Simulation summary

Zn2TiSi [P4/mmm] by MACE-MPA-0 (machine-learned potential) => elastic constant C44 73.96 GPa, ν (Hill average) 0.278, longitudinal wave speed c_L in a polycrystal 6.023 km s⁻¹, transverse wave speed c_T in a polycrystalline solid 3.339 km s⁻¹, Debye temperature derived from elastic moduli 455.8 K
TiMoWC3 [P-6] by PET-OMat-S (machine-learned potential) => elastic constant C44 137.9 GPa, ν (Hill average) 0.266, longitudinal wave speed c_L in a polycrystal 7.356 km s⁻¹, transverse wave speed c_T in a polycrystalline solid 4.154 km s⁻¹, Debye temperature derived from elastic moduli 628.5 K
Al2Cu4HfCa [P-6m2] by MACE-MPA-0 (machine-learned potential) => elastic constant C44 41.98 GPa, ν (Hill average) 0.265, longitudinal wave speed c_L in a polycrystal 4.486 km s⁻¹, transverse wave speed c_T in a polycrystalline solid 2.536 km s⁻¹, Debye temperature derived from elastic moduli 327.6 K
Lu2Ba3O6 [I4/mmm] by PET-MAD-S 1.6 (machine-learned potential) => elastic constant C44 38.92 GPa, ν (Hill average) 0.306, longitudinal wave speed c_L in a polycrystal 4.459 km s⁻¹, transverse wave speed c_T in a polycrystalline solid 2.356 km s⁻¹, Debye temperature derived from elastic moduli 299.8 K
Zn5Se4Te [R3m] by Stillinger-Weber (force field) => elastic constant C44 24.48 GPa, ν (Hill average) 0.315, longitudinal wave speed c_L in a polycrystal 4.673 km s⁻¹, transverse wave speed c_T in a polycrystalline solid 2.429 km s⁻¹, Debye temperature derived from elastic moduli 280.5 K
NaBeSb [P4/nmm] by DFT-PBEsol => elastic constant C44 -0.66 GPa
Hg8SSe7 [P3m1] by PET-OMAD-S (machine-learned potential) => elastic constant C44 11.32 GPa, ν (Hill average) 0.382, longitudinal wave speed c_L in a polycrystal 2.905 km s⁻¹, transverse wave speed c_T in a polycrystalline solid 1.271 km s⁻¹, Debye temperature derived from elastic moduli 140.1 K
Sc2Ir3Zn [P-3m1] by PET-OMat-S (machine-learned potential) => elastic constant C44 44.92 GPa, ν (Hill average) 0.351, longitudinal wave speed c_L in a polycrystal 4.321 km s⁻¹, transverse wave speed c_T in a polycrystalline solid 2.069 km s⁻¹, Debye temperature derived from elastic moduli 275.7 K